According to r2SCAN meta-GGA, CGe3Mo2Sn2 (space group Pmm2, No. 25) (remark: doubtful: it relaxed to a cell whose proportions differ from the given one's by over 8%) has a lowest zone-center optical phonon frequency (negative if imaginary) of -68.68 cm⁻¹.